Simulation summary

## tetragonal Al<sub>7</sub>PdBa<sub>2</sub> (P-4m2)
r2SCAN results
real relative permittivity (n² − k²) at 633 nm: 0.47
imaginary part of the dielectric constant at a wavelength of 633 nm: 27

## orthorhombic trinickel silicide (Pmmn)
r2SCAN results
hyperbolic window width: 0.00 eV
average interband contribution to Im(ε) in the 800–2500 nm range: 40

## tetragonal Mo<sub>3</sub>WNb<sub>4</sub> (P4/mmm)
r2SCAN results
unscreened Drude ħω_p: 7.98 eV
smallest principal value of unscreened ħω_p: 7.62 eV
position of the lowest plasmon resonance: 11.59 eV
localised surface plasmon Q factor (−ε<sub>1</sub>/ε<sub>2</sub>) for 633 nm light: 0.19
solar absorptance at zero transmittance: 32 %
visible transmittance T<sub>vis</sub> at a film thickness of 10 nm: 21 %

## orthorhombic Co<sub>2</sub>CaO<sub>4</sub> (Cmcm)
r2SCAN+U results
electron mass parallel to the a-axis: 7.8 m₀
c-axis electron effective mass: 36 m₀

## triclinic C<sub>11</sub>H<sub>18</sub>N<sub>2</sub>O<sub>2</sub> (P-1)
r2SCAN+rVV10 results
ΔE<sub>hull</sub>: 93 meV per atom
cohesive energy E<sub>c</sub>: 4.58 eV per atom
density ρ: 1.34 g/cm³

## orthorhombic Al<sub>3</sub>Sm<sub>2</sub>Ge<sub>4</sub> (Cmce)
r2SCAN results
elastic constant C<sub>44</sub>: 62.9 GPa
elastic constant C<sub>55</sub>: 43.8 GPa
elastic constant C<sub>66</sub>: 48.4 GPa

## DyMoO4Cl (C2/m)
r2SCAN results
c-axis hole mass m<sub>h</sub>,c: 0.57 m₀

## orthorhombic SnZnMg<sub>6</sub> (Amm2)
r2SCAN results
Zn 3d electron count per atom (filled states): 10
zinc 3d band centre (filled states only, Fermi level at zero): -7.42 eV
Sn 5s electron count per atom (filled states): 1.8
tin 5s band centre (filled states only, Fermi level at zero): -7.59 eV
Sn 5p electron count per atom (filled states): 4.1
tin 5p band centre (filled states only, Fermi level at zero): -3.06 eV